At the transition-state theory on r2SCAN+rVV10 level, the reaction O-H* + MoO2Cl2 → O-MoO2Cl* + HCl at a full inhibitor layer of pyrrole (bound by pyrrole + OH* → C4H4N* + H2O; 2.7 per nm²) on amorphous Al2O3 with 7.2 OH per nm² (1.11 nm² cell, gas at 10 Pa) (remark: not checked against measurements; one patch of a glass that a learned potential made; the slab has a lower form; with estimated vibrations) shows a log10 of the net rate per site in s⁻¹ at 250 °C, for this reaction in the absence of competing ones of -1.6, a log10 of the net rate per site in s⁻¹ at 400 °C, for this reaction in the absence of competing ones of -1.4 and a log10 of the net rate per site in s⁻¹ at 550 °C, for this reaction in the absence of competing ones of -1.2. At the transition-state theory on r2SCAN+rVV10 level, the reaction N-H* + MoO2Cl2 → N-MoO2Cl* + HCl at a full inhibitor layer of butanoic acid (bound by nPrCOOH + NH2* → C4H7O2* + NH3; 4.3 per nm²), less one molecule per cell, on a-Si$_{3}$N$_{4}$ surface bearing 4.3 NH$_{2}$ groups and 4.3 NH groups per nm² (1.16 nm² cell, gas at 10 Pa) (remark: not checked against measurements; its edge-sharing tetrahedra may be unusually reactive; one patch of a glass that a learned potential made; the slab has a lower form; with estimated vibrations) shows a log10 of the net rate per site in s⁻¹ at 250 °C, for this reaction in the absence of competing ones of -5.5, a log10 of the net rate per site in s⁻¹ at 400 °C, for this reaction in the absence of competing ones of -4.4 and a log10 of the net rate per site in s⁻¹ at 550 °C, for this reaction in the absence of competing ones of -3.7. At the transition-state theory on HSE06-D3(BJ)//r2SCAN+rVV10 level, the reaction O-H* + MoO2Cl2 → O-MoO2Cl* + HCl on amorphous HfO2 with 6.7 OH per nm² (1.19 nm² cell, gas at 10 Pa) (remark: r2SCAN+rVV10 missed its lab check on sticking probabilities; a lower path may exist; one patch of a glass that a learned potential made; with estimated vibrations) shows a log10 of the net rate per site in s⁻¹ at 150 °C, for this reaction in the absence of competing ones of 4.2, a log10 of the net rate per site in s⁻¹ at 250 °C, for this reaction in the absence of competing ones of 4.2, a log10 of the net rate per site in s⁻¹ at 350 °C, for this reaction in the absence of competing ones of 4.2 and a log10 of the net rate per site in s⁻¹ at 450 °C, for this reaction in the absence of competing ones of 4.1. According to transition-state theory on optB88-vdW//r2SCAN+rVV10, the reaction Si-H* + aniline → Si-NHPh* + H2 on H-passivated 4H-SiC(0001) with one H atom per top-layer Si (0.98 nm² cell, gas at 10 Pa) (remark: r2SCAN+rVV10 missed its lab check on sticking probabilities; on the hexagonally stacked one of this polytype's two terraces) has a log10 of the net rate per site in s⁻¹ at 150 °C, for this reaction in the absence of competing ones of -19.4, a log10 of the net rate per site in s⁻¹ at 250 °C, for this reaction in the absence of competing ones of -15.9, a log10 of the net rate per site in s⁻¹ at 350 °C, for this reaction in the absence of competing ones of -13.5 and a log10 of the net rate per site in s⁻¹ at 450 °C, for this reaction in the absence of competing ones of -11.7. According to transition-state theory on optB88-vdW//r2SCAN+rVV10, the reaction MoCl4* + H2 → MoHCl3* + HCl on model SiOCH surface (methylated a-SiO$_{2}$, 2.8 Si-CH$_{3}$ and 1.4 OH per nm²) bearing O-MoCl$_{4}$* formed from O-H* and MoCl$_{5}$ with release of HCl (1.45 nm² cell, gas at 10 Pa) (remark: not checked against measurements; from a constrained structure, not a true saddle; one patch of a glass that a learned potential made; the reference surface relaxed to a lower form; the slab may have a lower form; with estimated vibrations) has a log10 of the net rate per site in s⁻¹ at 150 °C, for this reaction in the absence of competing ones of -6.3, a log10 of the net rate per site in s⁻¹ at 250 °C, for this reaction in the absence of competing ones of -4.3, a log10 of the net rate per site in s⁻¹ at 350 °C, for this reaction in the absence of competing ones of -2.9 and a log10 of the net rate per site in s⁻¹ at 450 °C, for this reaction in the absence of competing ones of -1.9. At the transition-state theory on ωB97M-V//r2SCAN+rVV10 level, the reaction O-H* + HfCl4 → O-HfCl3* + HCl at a full inhibitor layer of ethanol (bound by EtOH + OH* → C2H5O* + H2O; 4.5 per nm²), less one molecule per cell, on hydroxylated m-ZrO$_{2}$(-111) slab carrying 4.5 bridging OH per nm² (1.33 nm² cell, gas at 10 Pa) (remark: not checked against measurements; from a constrained structure, not a true saddle; the true top may be higher; with estimated vibrations) shows a log10 of the net rate per site in s⁻¹ at 150 °C, for this reaction in the absence of competing ones of 1.3, a log10 of the net rate per site in s⁻¹ at 250 °C, for this reaction in the absence of competing ones of 3.7 and a log10 of the net rate per site in s⁻¹ at 350 °C, for this reaction in the absence of competing ones of 4.1. At the transition-state theory on r2SCAN+rVV10 level, the reaction Hf(NO3)4 → HfN4O12* (with its ring open) at a full inhibitor layer of acetic acid (bound by AcOH → C2H3O2* + ½ H2; 6.7 per nm²), less one molecule per cell, on clean Cu(111) surface (1.48 nm² cell, gas at 10 Pa) (remark: not checked against measurements; the inhibitors move aside, over an unknown barrier; the top may be a constrained point on the way into the layer; with estimated vibrations) shows a log10 of the net rate per site in s⁻¹ at 150 °C, for this reaction in the absence of competing ones of 4.1, a log10 of the net rate per site in s⁻¹ at 250 °C, for this reaction in the absence of competing ones of 4.0 and a log10 of the net rate per site in s⁻¹ at 350 °C, for this reaction in the absence of competing ones of 3.9. At the transition-state theory on optB88-vdW//r2SCAN+rVV10 level, the reaction MoO2Cl2 → MoOCl2* + O* at a full inhibitor layer of 1-hexyne (bound by BuCCH → C6H9* + ½ H2; 5.9 per nm²) on clean Mo(110) surface (1.54 nm² cell, gas at 10 Pa) (remark: not checked against measurements; from a constrained structure, not a true saddle; the inhibitors move aside, over an unknown barrier; the top may be a constrained point on the way into the layer; with estimated vibrations) shows a log10 of the net rate per site in s⁻¹ at 250 °C, for this reaction in the absence of competing ones of -22.6, a log10 of the net rate per site in s⁻¹ at 400 °C, for this reaction in the absence of competing ones of -17.7 and a log10 of the net rate per site in s⁻¹ at 550 °C, for this reaction in the absence of competing ones of -14.5. At the transition-state theory on r2SCAN+rVV10 level, the reaction [CH3S]* + Ru(tmm)(CO)3 → [CH3S]Ru(tmm)(CO)2* + CO (Ru(tmm)(CO)3 = tricarbonyl(trimethylenemethane)ruthenium) at a full inhibitor layer of methanethiol (bound by MeSH → CH3S* + ½ H2; 6.3 per nm²) on clean Ru(0001) surface (1.57 nm² cell, gas at 10 Pa) (remark: not checked against measurements; an unconfirmed saddle; the separated products may be too high; with estimated vibrations) shows a log10 of the net rate per site in s⁻¹ at 150 °C, for this reaction in the absence of competing ones of -17.7, a log10 of the net rate per site in s⁻¹ at 250 °C, for this reaction in the absence of competing ones of -14.6 and a log10 of the net rate per site in s⁻¹ at 350 °C, for this reaction in the absence of competing ones of -12.4. According to transition-state theory on optB88-vdW//r2SCAN+rVV10, the reaction O-H* + Hf(NEtMe)4 → O-Hf(NEtMe)3* + HNEtMe (Hf(NEtMe)4 = tetrakis(ethylmethylamido)hafnium) on amorphous WO$_{3}$ with 4.1 × 10¹⁴ OH/cm² (model of W native oxide) (1.46 nm² cell, gas at 10 Pa) (remark: r2SCAN+rVV10 missed its lab check on sticking probabilities; an upper limit; no saddle was found; one patch of a glass that a learned potential made) has a log10 of the net rate per site in s⁻¹ at 150 °C, for this reaction in the absence of competing ones of 4.1, a log10 of the net rate per site in s⁻¹ at 250 °C, for this reaction in the absence of competing ones of 4.1, a log10 of the net rate per site in s⁻¹ at 350 °C, for this reaction in the absence of competing ones of 4.0 and a log10 of the net rate per site in s⁻¹ at 450 °C, for this reaction in the absence of competing ones of 4.0. At the transition-state theory on optB88-vdW//r2SCAN+rVV10 level, the reaction Ge-H* + Ru(tmm)(CO)3 → Ge-Ru(CO)3(tmm·H)* (Ru(tmm)(CO)3 = tricarbonyl(trimethylenemethane)ruthenium) on hydrogen-passivated Si$_{0.5}$Ge$_{0.5}$(100)-(2×1) surface with a single H on every dimer atom (1.22 nm² cell, gas at 10 Pa) (remark: r2SCAN+rVV10 missed its lab check on sticking probabilities; from a constrained structure, not a true saddle; one random arrangement of the alloy; with estimated vibrations) shows a log10 of the net rate per site in s⁻¹ at 150 °C, for this reaction in the absence of competing ones of -11.7, a log10 of the net rate per site in s⁻¹ at 250 °C, for this reaction in the absence of competing ones of -9.6, a log10 of the net rate per site in s⁻¹ at 350 °C, for this reaction in the absence of competing ones of -8.2 and a log10 of the net rate per site in s⁻¹ at 450 °C, for this reaction in the absence of competing ones of -7.2. At the transition-state theory on rev-vdW-DF2//r2SCAN+rVV10 level, the reaction [CH2O]* + Hf(MeCp)2Me(OMe) → Me* + [CH2O]Hf(MeCp)2(OMe)* (Hf(MeCp)2Me(OMe) = methoxo(methyl)bis(methylcyclopentadienyl)hafnium) at a full inhibitor layer of trimethoxy(propyl)silane (bound by Si(nPr)(OMe)3 → SiC5H13O2* + CH2O* + ½ H2; 2.0 per nm²) on clean W(110) surface (1.48 nm² cell, gas at 10 Pa) (remark: not checked against measurements; from a constrained structure, not a true saddle; the product can fall back, so it assumes a further step that takes 1 s; with estimated vibrations) shows a log10 of the net rate per site in s⁻¹ at 150 °C, for this reaction in the absence of competing ones of -17.3, a log10 of the net rate per site in s⁻¹ at 250 °C, for this reaction in the absence of competing ones of -17.2 and a log10 of the net rate per site in s⁻¹ at 350 °C, for this reaction in the absence of competing ones of -17.2. At the transition-state theory on optB88-vdW//r2SCAN+rVV10 level, the reaction Hf(NEtMe)4 → Hf(NEtMe)3* + NEtMe* (with further changes of bonds; Hf(NEtMe)4 = tetrakis(ethylmethylamido)hafnium) on Cu$_{2}$O(100) with 5.6 bridging OH/nm² (model of native copper oxide) (1.43 nm² cell, gas at 10 Pa) (remark: r2SCAN+rVV10 missed its lab check on sticking probabilities; a higher saddle may lie on the way; an unconfirmed saddle; from a constrained structure, not a true saddle; other bonds change too; the product can fall back, so it assumes a further step that takes 1 s; with estimated vibrations) shows a log10 of the net rate per site in s⁻¹ at 150 °C, for this reaction in the absence of competing ones of 4.1, a log10 of the net rate per site in s⁻¹ at 250 °C, for this reaction in the absence of competing ones of 3.4, a log10 of the net rate per site in s⁻¹ at 350 °C, for this reaction in the absence of competing ones of 1.6 and a log10 of the net rate per site in s⁻¹ at 450 °C, for this reaction in the absence of competing ones of -1.0. At the transition-state theory on r2SCAN+rVV10 level, the reaction MoO2Cl* + H2 → MoHO2* + HCl on amorphous Ta$_{2}$O$_{5}$ with 4.7 OH per nm² plus the O-MoO$_{2}$Cl* groups left by O-H* + MoO$_{2}$Cl$_{2}$ → O-MoO$_{2}$Cl* + HCl (1.27 nm² cell, gas at 10 Pa) (remark: not checked against measurements; one patch of a glass that a learned potential made; the precursor's own reaction is doubtful; the reference surface relaxed to a lower form; the slab has a lower form) shows a log10 of the net rate per site in s⁻¹ at 150 °C, for this reaction in the absence of competing ones of -13.4, a log10 of the net rate per site in s⁻¹ at 250 °C, for this reaction in the absence of competing ones of -10.4, a log10 of the net rate per site in s⁻¹ at 350 °C, for this reaction in the absence of competing ones of -8.4 and a log10 of the net rate per site in s⁻¹ at 450 °C, for this reaction in the absence of competing ones of -6.9.